According to r2SCAN+rVV10, amorphous Si18.9La14.8Zr4.2O49.7N12.4 (remark: a learned potential made the glass; this method failed its lab check; its conductivities tend to be low) has a thermal conductivity at 300 K from Allen-Feldman theory of 0.652 W/m·K and a Dth at 300 K of 0.318 mm²/s.
According to r2SCAN+rVV10, amorphous gallium-arsenic-sulfur (28 at.% Ga, 36 at.% As and 36 at.% S) (remark: a learned potential made the glass; this method failed its lab check; its conductivities tend to be low) has a thermal conductivity at 300 K from Allen-Feldman theory of 0.235 W/m·K and a Dth at 300 K of 0.147 mm²/s.